(10-10) AgAl surface in No. 166, 6.7 Å slab by EAM (force field) -> surface energy γ 1.10 J/m2
Co in Fm-3m, (110) surface, 11.2 Å film by EAM (force field) -> surface energy γ 2.60 J/m2 [measured: Co (Fm-3m): mean surface energy 2.282 J/m² (high temperature, near melting point)]
(11-20) MgCdSSe surface in No. 156, 4.2 Å slab by BLYP (remark: doubtful: it includes the strain energy of another functional's geometry) -> surface energy γ 0.27 J/m2
GeSiO4 in P21, (001) surface, 21.1 Å film by PBE+D3 (remark: doubtful: it includes the strain energy of another functional's geometry) -> surface energy γ 1.53 J/m2
(001) S surface in No. 221, 20.3 Å slab by DFT (PBE) (remark: doubtful: the cells may differ in a second way, such as a distortion that only some of them made, so their differences needn't come from the stated change) -> surface energy γ -0.16 J/m2
(11-20) Ga₄AlP₂As₃ surface in No. 160, 5.9 Å slab by optB88-vdW (remark: doubtful: it includes the strain energy of another functional's geometry) -> surface energy γ 0.84 J/m2
(110) Fe₃MnPtNi surface in No. 99, 3.6 Å slab by DFT (r2SCAN) (remark: doubtful: it includes the strain energy of another functional's geometry) -> surface energy γ 1.95 J/m2
(100) SrCaTi₂O₆ surface in No. 121, 8.2 Å slab by DFT (r2SCAN) -> surface energy γ 1.17 J/m2
(100) ordered RuP₀.₅Sb₀.₅ surface in No. 31, 9.4 Å slab by DFT (PBEsol) (remark: doubtful: it includes the strain energy of another functional's geometry) -> surface energy γ 1.38 J/m2
(11-20) WMoN surface in No. 160, 7.2 Å slab by DFT (r2SCAN) (remark: doubtful: it includes the strain energy of another functional's geometry) -> surface energy γ 3.10 J/m2
(001) MgCuAl₂ surface in No. 63, 10.6 Å slab by PET-MAD-S 1.6 (machine-learned potential) -> surface energy γ 1.56 J/m2
(0001) SnO₂ surface in No. 152, 6.3 Å slab by PET-MAD-S 1.6 (machine-learned potential) -> surface energy γ 0.92 J/m2
hcp Pd in P63/mmc, (10-10) surface, 14.1 Å film by DFT (PBE) (remark: doubtful: it includes the strain energy of another functional's geometry) -> surface energy γ 1.36 J/m2 [measured: Pd (fcc, Fm-3m): mean surface energy 2.1 J/m²]
(001) NiSbSe surface in No. 198, 12.1 Å slab by WC (remark: doubtful: it includes the strain energy of another functional's geometry) -> surface energy γ 0.71 J/m2
(110) CsCl-type NiAl surface, 6.1 Å slab by SevenNet-l3i5 (machine-learned potential) -> surface energy γ 1.52 J/m2
(11-20) AlGa₂As₃ surface in No. 156, 4.0 Å slab by DFT (PBEsol) -> surface energy γ 0.60 J/m2
(110) B3 AlP surface, 7.8 Å slab by PBE+D3 (remark: doubtful: it includes the strain energy of another functional's geometry) -> surface energy γ 1.09 J/m2
CoWP in Pnma, (001) surface, 13.4 Å film by DFT (PBEsol) -> surface energy γ 2.83 J/m2
Pb3Cd2Te5 in C2/m, (100) surface, 19.2 Å film by DFT (PBEsol) -> surface energy γ 0.37 J/m2
LiCoO2 in P63mc, (11-20) surface, 7.1 Å film by WC (remark: doubtful: it includes the strain energy of another functional's geometry) -> surface energy γ 2.36 J/m2
Rh2SiGe in Pmc21, (010) surface, 6.4 Å film by DFT (PBE) (remark: doubtful: it includes the strain energy of another functional's geometry) -> surface energy γ 2.16 J/m2
wurtzite InSb in P63mc, (11-20) surface, 6.9 Å film by DFT (LDA) (remark: doubtful: it includes the strain energy of another functional's geometry) -> surface energy γ 0.48 J/m2
(010) In₂GaSb₂As surface in No. 8, 6.7 Å slab by MACE-MPA-0 (machine-learned potential) -> surface energy γ 0.42 J/m2
(001) B20 NiSi surface in No. 198, 8.9 Å slab by DFT (PBE) (remark: doubtful: it includes the strain energy of another functional's geometry) -> surface energy γ 0.78 J/m2